Computed values

r2SCAN on HSE06 geometries run on wurtzite GaN (P6₃mc), substitutional Ni impurity at the Ga site, charge -1, spin 1, about C1 symmetry, nucleus: Ga with 4 N at 1.91 to 1.96 Å, 3.13 Å from the atom with the most spin (remark: the isotropic part lacks core polarization; in a test radical the isotropic part was over 25% off the all-electron value) finished: ⁶⁹Ga isotropic hyperfine coupling = 11.8 MHz, dipolar hyperfine coupling T(⁶⁹Ga) (A∥ = A_iso + 2T) = 1.06 MHz